First-principles data

We ran DFT (r2SCAN) on Hf2Ti2N3 (C2/m, monoclinic) and found that its EFG V_zz (Hf) is 3.19 ×10²¹ V/m², its EFG asymmetry parameter η at the Hf site is 0.70, its modulus of the hafnium nuclear quadrupole coupling e²Qq/h is 260 MHz, its position of the highest-frequency peak in the hafnium NQR spectrum is 52.9 MHz, its EFG V_zz (Ti) is -3.13 ×10²¹ V/m² and its EFG asymmetry parameter η at the Ti site is 0.51.
When C12H8N4O (Fdd2) is calculated with r2SCAN+rVV10 shifted to the HSE06 gap, the energy at which direct absorption first reaches 1 per micrometre is 4.56 eV, the calculated excess of the optical onset over the energy gap is 0.05 eV, the energy at which direct absorption first reaches 10 per micrometre is 4.62 eV, the coefficient of direct absorption for 589 nm light is 0.00 per μm and the limiting efficiency of a 0.5-micrometre-thick solar cell based on the direct absorption spectrum is 0.0 %.
When Rb2VO3 (Cmcm, orthorhombic) is calculated with r2SCAN+U, the nearest-neighbour V–O distance is 1.71 Å and the nearest-neighbour Rb–O distance is 2.86 Å.
When RbPd2Se3 (R-3m) is calculated with r2SCAN+rVV10, the electron DOS mass m_de is 0.75 m_e, the conduction band effective density of states N_c at 300 K is 1.6e+19 cm^-3, the energy separation between the two lowest conduction bands is 0.39 eV, the effective hole mass is 1.8 m_e, the density of states effective mass of holes is 6.5 m_e and the N_v at 300 K is 4.1e+20 cm^-3.
When C28H20Cl6N4 (P-1) is calculated with r2SCAN+rVV10, the electron DOS mass m_de is 3.1 m_e, the conduction band effective density of states N_c at 300 K is 1.4e+20 cm^-3, the energy separation between the two lowest conduction bands is 0.56 eV, the effective hole mass is 1.3 m_e, the density of states effective mass of holes is 4.6 m_e and the N_v at 300 K is 2.5e+20 cm^-3.
When Ni2(SeO3)(SeO4) (Cm) is calculated with r2SCAN+U+rVV10, the nearest-neighbour Se–O distance is 1.60 Å and the nearest-neighbour Ni–O distance is 2.01 Å.
We ran DFT (r2SCAN) on BaPdCuSn2 (P4/nmm, tetragonal) and found that its cell volume per atom is 24 A^3/atom.
We ran DFT (r2SCAN) on MnZr2TiS6 (R3, rhombohedral) and found that its average QTAIM atomic volume of Mn is 11.3 Å^3, its average QTAIM atomic volume of Zr is 12.7 Å^3, its average QTAIM atomic volume of Ti is 10.2 Å^3 and its average QTAIM atomic volume of S is 25.9 Å^3.